Computed values

BaErAuSe3 [Cmcm], interstitial H | the study of a defect (r2SCAN+rVV10, against HSE06's band edges) | formation energy of interstitial H⁺ at the valence-band top 1.04 eV | defect's formation energy in mid-gap, under the growth that favours it 2.00 eV
Ta2Mn3Ir [P63/mmc], (10-10) surface, slab: large | RPBE | adsorption energy of H by RPBE -0.78 eV | adsorption energy of S by RPBE -3.16 eV | adsorption energy of H less that of S by RPBE 2.38 eV
MgSnAsP [I212121], (013) surface | r2SCAN | surface energy 0.78 J/m²
AgC<sub>2</sub>LaO<sub>6</sub> [#26] | HSE06 | calculated least direct gap 4.53 eV | calculated band gap with spin-orbit coupling 4.47 eV | density 4.49 g/cm³ | energy above competing phases 34 meV/atom
PbSnTe<sub>2</sub> (lead tin telluride) [#166] | the study of doping limits (r2SCAN+rVV10, against HSE06's band edges) | n-type doping limit below the conduction-band bottom 0.36 eV | p-type doping limit above the valence-band top -0.48 eV
layered hexagonal MgMoN<sub>2</sub> | r2SCAN | mean surface energy of the equilibrium shape 2.702 J/m² | share of the equilibrium shape on its main form of face 37 % | flatness of the equilibrium shape 1.01 | elongation of the equilibrium shape 1 | sphericity of the equilibrium shape 0.95 | formation energy of a 5 nm particle -0.861 eV per atom
Cs<sub>2</sub>SnS<sub>3</sub> (cesium tin sulfide) [#12], (11-1) surface plane | r2SCAN+rVV10 (remark: edges about 0.6 eV deeper on a face of like energy) | semilocal electron affinity 2.01 eV | semilocal ionisation energy 4.85 eV
SrTi2O5 [Pnma] | derived from a search for surface states (r2SCAN) | share of the crystal's semilocal gap that the face keeps 93 %
AuZr<sub>15</sub>O<sub>32</sub> (gold zirconium oxide) [#121], (001) surface plane | r2SCAN | surface energy 1.36 J/m²
intermetallic CaLaSn<sub>2</sub> [#38] | r2SCAN | density 5.53 g/cm³ | energy above competing phases 32 meV/atom | cohesive energy 3.96 eV/atom | states at Fermi level 0.65 per eV per atom
VS5 [C2/c], no spin | r2SCAN+rVV10 | formation energy -0.42 eV per atom
ScZr2Sb [I-4] | r2SCAN+rVV10 | mean surface energy of the equilibrium shape 1.538 J/m² | share of the equilibrium shape on its main form of face 30 % | flatness of the equilibrium shape 1 | elongation of the equilibrium shape 1.06 | sphericity of the equilibrium shape 0.96 | formation energy of a 5 nm particle -0.347 eV per atom
2H delafossite AlAuO<sub>2</sub> | r2SCAN | density 9.55 g/cm³ | energy above competing phases 15 meV/atom | cohesive energy 5.26 eV/atom
VFe<sub>3</sub>Si<sub>2</sub> (vanadium iron silicide) [#12], (310) surface plane | r2SCAN | surface energy 2.24 J/m²
NaInS2 [R-3m] | DD-RSH-CAM with spin-orbit coupling | calculated excess of the least direct gap over the band gap by DD-RSH-CAM 0.23 eV
intermetallic Ca<sub>2</sub>Rh [#225] | r2SCAN+rVV10 | mean energy of a set of vacancies 0.96 eV
As<sub>2</sub>SbSc<sub>5</sub> [#62] | r2SCAN+rVV10 | bulk modulus 85 GPa
Ba<sub>4</sub>Lu<sub>6</sub>O<sub>13</sub> (barium lutetium oxide) [#45] | a search for surface states (r2SCAN) (remark: may differ on a face or cut of like energy) | calculated reach of empty surface states into the gap 0.13 eV | calculated reach of filled surface states into the gap 0.00 eV | calculated part of the gap that surface states fill 0.13 eV
NaPt<sub>3</sub>B (sodium platinum boride) [#191] | r2SCAN | shear modulus 43 GPa | Young's modulus 119 GPa
CsCl-type CaPd [#221], (111) surface plane | r2SCAN+rVV10 | work function 3.16 eV
Bi<sub>2</sub>O<sub>6</sub>Te [#64], (131) surface plane | band alignment in G0W0 (on r2SCAN's bands) (remark: about 1.7 eV more on a face of like energy; the crystal distorts in a learned potential) | margin for making hydrogen at pH 7 by G0W0 -0.62 eV
Ho<sub>4</sub>Zr<sub>3</sub>O<sub>12</sub> (holmium zirconium oxide) [#2] | r2SCAN | volume 13.1 Å³ per atom
intermetallic Nb<sub>6</sub>Mo<sub>5</sub>Os [#71], (013) surface plane | r2SCAN | surface energy 3.06 J/m²
H-type lanthanum pyrosilicate [#2] | HSE06 | calculated band gap 6.84 eV